Computed values

Formula & Space group & Case & Method & Remark & Result \\
\hline
MgGeN$_2$ & P3m1 & +3% biaxial strain in the (0001) plane, other dimensions held & RPBE & - & energy relative to the unstrained cell 19.09 meV/atom; mean in-plane stress, positive in tension 7.253 GPa \\
TiHf$_2$NbO$_8$ & Cmmm & +2.4% biaxial strain in the (001) plane, other dimensions held & MACE-MPA-0 (machine-learned potential) & - & energy relative to the unstrained cell 16.66 meV/atom; mean in-plane stress, positive in tension 8.784 GPa \\
HfZr$_6$CN$_6$ & Cm & +0.75% biaxial strain in the (100) plane & PET-MAD-S 1.6 (machine-learned potential) & - & energy relative to the unstrained cell 2.027 meV/atom; mean in-plane stress, positive in tension 3.505 GPa \\
Pb2SeTe & Pm & -3% biaxial strain in the (010) plane & PBE & doubtful & energy relative to the unstrained cell 14.49 meV/atom \\
ScInO$_3$ & R32 & +3% biaxial strain in the (0001) plane, other dimensions held & SevenNet-0 (machine-learned potential) & - & energy relative to the unstrained cell 27.04 meV/atom; mean in-plane stress, positive in tension 10.82 GPa \\
TiTaCo$_6$ & P4/mmm & +1.5% biaxial strain in the (100) plane & EAM (force field) & - & energy relative to the unstrained cell 2.756 meV/atom; mean in-plane stress, positive in tension 2.269 GPa \\
KSbO$_3$ & R$\bar{3}$ & +4.5% shear strain between [0001] and [11-20] & PBE & - & energy relative to the unstrained cell 2.173 meV/atom; shear stress 0.967 GPa \\
ZnSiO$_3$ & C2/m & -1.6% biaxial strain in the (010) plane & vdW-DF2 & - & energy relative to the unstrained cell 6.415 meV/atom; mean in-plane stress, positive in tension -5.989 GPa \\
FePtNi$_2$ & P$\bar{6}$m2 & -2.4% uniaxial strain along [1-100] & MACE-MPA-0 (machine-learned potential) & - & energy relative to the unstrained cell 4.266 meV/atom; uniaxial stress, positive in tension -4.647 GPa \\
VNbO4 & Cmmm & +0.5% biaxial strain in the (001) plane & PET-OMat-S (machine-learned potential) & - & energy relative to the unstrained cell 0.528 meV/atom; mean in-plane stress, positive in tension 1.434 GPa \\
ordered Ge$_{0.625}$Si$_{0.375}$ & P3m1 & +1.6% uniaxial strain along [1-100] & PBEsol & - & energy relative to the unstrained cell 2.418 meV/atom; uniaxial stress, positive in tension 2.239 GPa \\
ordered Sc$_{0.5}$In$_{0.5}$N & P4/mmm & -1.5% uniaxial strain along [100], other dimensions held & PBEsol & - & energy relative to the unstrained cell 3.489 meV/atom; uniaxial stress, positive in tension -6.021 GPa \\
Ag$_5$CuSn$_2$ & Pmm2 & -4.5% uniaxial strain along [100], other dimensions held & MACE-MPA-0 (machine-learned potential) & - & energy relative to the unstrained cell 14.09 meV/atom; uniaxial stress, positive in tension -5.992 GPa \\
ordered Sn$_{0.25}$Si$_{0.75}$ & Fmm2 & +3% uniaxial strain along [001], other dimensions held & PBEsol & - & energy relative to the unstrained cell 7.608 meV/atom; uniaxial stress, positive in tension 3.310 GPa \\
MnGeO4 & Cmmm & +1% biaxial strain in the (001) plane & PET-OMat-S (machine-learned potential) & - & energy relative to the unstrained cell 2.111 meV/atom; mean in-plane stress, positive in tension 3.393 GPa \\
GeSi$_2$N$_4$ & Cc & +1% biaxial strain in the (001) plane & PET-OMAD-S (machine-learned potential) & - & energy relative to the unstrained cell 3.022 meV/atom; mean in-plane stress, positive in tension 4.659 GPa \\